First-principles data

a-InGaO (In:Ga = 1:2), O atom (bonded to 2 In and 2 Ga at 1.92 to 2.40 Å), pristine, quenched model 2 by LAK on r²SCAN geometries (remark: such values missed their lab check; a learned potential made the glass) => ¹⁷O quadrupole coupling constant (C_Q) 1.69 MHz